Simulation summary

Crystal  Functional  Interfacial energy [J m-2]
TiAl/CdZnTe2(001)  r2SCAN meta-GGA  0.68
NbC/Ge(001)  r2SCAN meta-GGA  1.10